DFT results

distorted, bare (100) slab of cubic TaN, Al atom (bonded to 2 C and Cl, and to N of the surface) of intact adsorbed AlMe2Cl, surface coverage 0.65 nm⁻² by r²SCAN on r²SCAN+rVV10 geometries (remark: the thin slab distorts; the surface is metastable, as it has a lower form) => Al Bader charge (ground state) 2.33 e, Bader charge on Al in the core-hole state, including the charge of the hole 2.41 e, increase in the adsorbate's Bader electron population with the core hole (an overestimate of the charge transfer) 0.49